[HSE] cubic IrGe2 (110) surface (space group Fm-3m, No. 225), 4.2 Å thick film: calculated band gap = 0.0 eV
[HSE] HfTiBi (space group Pnma), (001) surface, 9.1 Å film: calculated band gap = 0.0 eV
[r²SCAN] trigonal Sr4Ir2O9 (space group P-3m1, No. 164): density of states within about 0.4 eV of the Fermi level = 0.260 states/eV per atom, spin polarisation near the Fermi level = -82.02 %, largest spin moment on one atom = 1.165 μB
[HSE] Ag2CuTaTe4 (space group P-42m): calculated band gap = 1.9 eV
[mBEEF] Pt5S4Se3Te3 (space group P3m1): density of states within about 0.4 eV of the Fermi level = 0.225 states/eV per atom
[OFR2] tetragonal La2MnZnN (space group P4/mmm, No. 123), neutral La vacancy (V_La), simulation box of 30 atoms: density of states within about 0.4 eV of the Fermi level = 0.672 states/eV per atom, net spin moment of the cell = 0.000 μB, largest spin moment on one atom = 3.212 μB
[HSE] triclinic Sr4Zr4O11 (space group P1, No. 1), Ta substituting for Zr (Ta_Zr) (site 4 of 4), 1 in every 8 substituted (remark: doubtful): net spin moment of the cell = 0.000 μB, largest spin moment on one atom = 0.000 μB
[LDA] tetragonal Hf2TiPt9 (space group P4/mmm, No. 123), neutral interstitial N atom (N_i), simulation box of 24 atoms: density of states within about 0.4 eV of the Fermi level = 0.389 states/eV per atom
[GGA-PBEsol] TiWSi (space group Pnma), neutral Si vacancy, 24-atom cell: density of states within about 0.4 eV of the Fermi level = 0.541 states/eV per atom
[GGA-PBEsol] Hf4TiN5 (space group I4/m), (110) surface, 19.9 Å film: surface energy = 2.5 J/m²
[PET-MAD-S 1.6 (machine-learned potential)] hexagonal Hf3Ti3GeSi2 (space group P-62m, No. 189): formation energy = -0.8 eV per atom
[DD-RSH-CAM] wolframite-type ScTaO4 (space group P2/c): calculated widest gap near the Fermi level = 7.124 eV, calculated gap between filled and empty levels = 7.124 eV